PBEsol at r2SCAN's lattice gives the complex formed by an As substitutional and a native C interstitial in cubic diamond (C) (charge 0, Cs symmetry) (remark: the defect's name may not fit its relaxed structure; the defect has a further local mode, which wasn't calculated) a length of the defect's shortest C-C bond of 1.332 Å.
TASK predicts that an Si2=N• dangling bond near the Si3N4/polar GaN interfaces (3.3 Å into the amorphous Si3N4 from interface 1, the Ga face, (0001), of GaN against Si3N4) (remark: one site in one model; one charge is only metastable; the glass itself may hold the carrier; the defect moves or rebonds away from this site; the same calculation in HSE06 missed its lab check) has an Et − Ev (0/-1), GaN of 0.07 eV.
r²SCAN predicts that Si3Ge in the P-4m2 structure with 3.12% substitution of Ge by Al (3.8×10²⁰ cm⁻³) (ordered alloy, periodic array of neutral dopants, at the undoped r2SCAN lattice, no spin-orbit coupling) (remark: the same calculation in HSE06 missed its lab check) has an optical effective mass along c of the undoped host in the rigid-band approximation at the same hole concentration of 0.322 m0 and a conductivity effective mass perpendicular to c for the undoped host with rigid bands at the same hole concentration of 0.325 m0.
r2SCAN+rVV10 predicts that Mg/Zr co-doped rocksalt AlN with 25% Mg and 25% Zr on the cation sites (stress-free, one quasi-random Al24Mg12Zr12N48 cell) (remark: this method missed its lab check) has an energy above the wurtzite phase of 47.8 meV per formula unit.
r²SCAN predicts that Ru_i in amorphous AlN (charge 0, mean over cells) (remark: a learned potential made the glass; charge or spin leaves the guest in some cells) has a Bader charge of Ru at the migration saddle point of -0.31 e, a M_tot at the migration TS of 1.3 μB, a nearest-neighbour distance of Ru at the migration saddle point of 2.12 Å and a glass strain energy at the top of the migration barrier of 2.97 eV.
rev-vdW-DF2//PBE0-D3(BJ) predicts that the gas-phase reaction BH2OH → BHO + H2 (remark: the same calculation in ωB97M-V missed its lab check on main-group barriers) has an activation enthalpy of an individual reaction step at 298 K of 205.1 kJ/mol.
ωB97M-V//ωB97X-D3(BJ) predicts that gaseous ZnEt(OSiMe3) (name: ethyl(trimethylsiloxo)zinc) (remark: the ion is at best metastable) has a weight of Zn-centered 4s orbitals in the relaxed anion's excess-electron orbital of 44 %, a weight of C-centered 2p orbitals in the relaxed anion's excess-electron orbital of 13 %, a weight of C-centered 2s orbitals in the relaxed anion's excess-electron orbital of 5 %, a weight of O-centered 2p orbitals in the relaxed anion's excess-electron orbital of 4 %, a residual weight of the relaxed anion's extra-electron orbital after projecting out the occupied free-atom shells of 29 % and an excess-electron orbital RMS radius (optimised anion) of 2.4 Å.
r2SCAN+rVV10 predicts that As on Te's site in rhombohedral Sb2Te3 (R-3m) (on the 6c site with 3 Sb neighbours at a mean 3.00 Å) has a Q_Bader(As), q = -1 of -0.42 e.
r2SCAN-D4//PBE0-D3(BJ) gives the gas-phase reaction Hf(NEtMe)4 + HF → HfF(NEtMe)3 + HNEtMe (remark: not checked against measurements; the reactants first form a complex; a lower saddle may have been missed; the barrier from the reactants' complex may be much higher) a ΔH^‡ at 298 K for one step, referenced to isolated reactants of -58.2 kJ/mol.
transition-state theory on rev-vdW-DF2//r2SCAN+rVV10 gives tricarbonyl(2,3-dimethylbutadiene)ruthenium adsorbed on a full inhibitor layer of aniline (bound by aniline → C6H6N* + ½ H2; 1.9 per nm²), less one molecule per cell, on clean (0001) facet of Ru (1.57 nm² cell, gas at 10 Pa) (remark: not checked against measurements; with estimated vibrations) a log10 of the equilibrium fractional coverage by the intact molecule at 250 °C, ignoring reactions of 0.0.
HSE gives the complex formed by a Pt substitutional and interstitial H in Si-I (net spin 1 μB at charge 0 and 0 μB at charge -1) (remark: the spin is unsure; other motions may carry the capture; the carrier changes its orbital on the way; such barriers missed their lab check, and real ones can be far lower) a nonradiative electron capture barrier in the Marcus approximation, charge state 0 before capture of 0.17 eV.
r2SCAN-D4//ωB97X-D3(BJ) gives the dissociative attachment process e + NbO(NH2)2 → O⁻ + Nb(NH2)2 in the gas phase (remark: not checked against measurements) a 0 K thermochemical threshold energy of 6.42 eV.
r2SCAN+rVV10 gives an O atom (bonded to Ru, and to 3 Rh of the surface) of intact adsorbed RuO4 on uncovered (111) face of rhodium (coverage 1.01 per nm²) (remark: partly dissociated, with a bond stretched by over 18%; at best metastable, as a reacted form is lower) an internuclear distance of the oxygen-ruthenium bond of 2.05 Å, a shortest O–Rh bond length to the surface of 2.06 Å, an O-Rh bond length to surface (max) of 2.35 Å and a height above the topmost non-hydrogen atom of the adsorbate-free surface of 1.5 Å.
r²SCAN gives a Zn atom (bonded to 4 O; 3.56 Å from the defect) at an O vacancy (charge +2; the missing O was bonded to 1 In and 3 Zn; nearest metals Zn at 1.9 Å, In at 2.6 Å, Zn at 2.7 Å, Zn at 2.7 Å and Zn at 3.1 Å) in a-InZnO (In:Zn = 1:3) (remark: not checked against measurements; a learned potential made the glass; without the cell's charged background, about 0.2 eV higher per unit of positive charge; with the core hole its sign may differ) a Zn 1s binding energy shift without final-state effects, relative to the Zn average in the defect-free film of -0.07 eV and an initial-state Zn 1s core-level shift (CLS) from the same atom's binding energy in the pristine structure of 0.08 eV.
harmonic transition-state theory on r2SCAN+rVV10//rev-vdW-DF2 gives dissociation of adsorbed CH2CCH2 into CH2CCH* and H* on Si-terminated NiSi2(111) (remark: the same calculation in rev-vdW-DF2 missed its lab check on barriers) a base-10 logarithm of the forward reaction rate constant in s⁻¹ at 200 °C of -3.5, a base-10 logarithm of the forward reaction rate constant in s⁻¹ at 300 °C of -0.6, a base-10 logarithm of the forward reaction rate constant in s⁻¹ at 400 °C of 1.5, a 300 °C reverse rate constant per site at unit coverages, log10(k/s⁻¹) of 4.6 and a log10 of the probability of reaction per surface impingement from the gas at 300 °C of 0.0.
r2SCAN+rVV10 predicts that Ru_4 on ML 1T-PtSe2 (lowest heaped or upright form) has a minimum Ru–Ru distance within the cluster of 2.39 Å, a d_min to surface Se of 2.33 Å, a Q_Bader of the cluster of 0.63 e, a sum of the Hirshfeld spin moments of the cluster atoms of 3.0 μB and a metal–support adhesion energy of the whole cluster, with the free cluster held in its adsorbed shape (positive if bound) of 5.93 eV.